{"formula": "Si at the Σ3 (111)[1-10] symmetric tilt grain boundary in bcc W", "case": "interstitial, 1.44 solute atoms per nm²", "xc": "r2SCAN + Landauer transport", "remark": "this method missed its lab check on pure metals' clean boundaries; the functionals differ widely on the added resistance; may not be converged", "solute contribution to the specific grain boundary resistance [fΩ m²]": -0.080, "specific resistance [fΩ m²]": 1.39, "mean electron reflection probability [%]": 54.0, "conductance per area from the Landauer formula [×10¹⁵ S/m²]": 0.3890}
{"formula": "cleavage of Si3H8* into SiH3SiH2SiH2* + H* on a NiSi2(111) slab terminated by Si and pre-covered by 5.2 CH2CHCH2 per nm²", "case": "periodic surface cell of 1.15 square nanometres", "xc": "RPBE//rev-vdW-DF2", "remark": "the surface itself rearranges; the layer has a lower arrangement that the search missed; the search may have missed a lower arrangement of the layer; the barrier may be too low, as DFT didn't follow the whole path", "reverse barrier referenced to the products adsorbed separately [eV]": 2.57}
{"formula": "hydroxyl-covered (0001) face of alpha-Al2O3 bearing 15.3 bridged OH groups per square nanometre", "case": "surface O atom (bonded to H and 2 Al, and to Al of the adsorbate; donating 2 H bonds to O; 0.2 Å above the adsorbate-free surface's top heavy atom) beside intact adsorbed Al(NMe2)3, surface coverage 0.73 nm⁻²", "xc": "HSE06 ΔSCF on r2SCAN+rVV10 geometries", "remark": "its lab check passed, but had no case like this", "O 1s BE (vs. E_vac of the adsorbate-free surface, one-point calibration to experiment) [eV]": 536.22, "O 1s binding energy shift relative to the substrate peak [eV]": 2.07}
{"formula": "zinc as an impurity at the Σ = 11 (332) symmetrical tilt boundary about [1-10] in b.c.c. molybdenum", "case": "occupying Mo lattice sites, 1.07 solutes per nm²", "xc": "PBEsol + Landauer transport", "remark": "the same calculation in r2SCAN missed its lab check on pure metals' clean boundaries; may not be converged", "solute contribution to the specific grain boundary resistance [fΩ m²]": -0.080, "specific resistance [fΩ m²]": 0.805, "mean electron reflection probability [%]": 50.1, "conductance per area from the Landauer formula [×10¹⁵ S/m²]": 0.6225}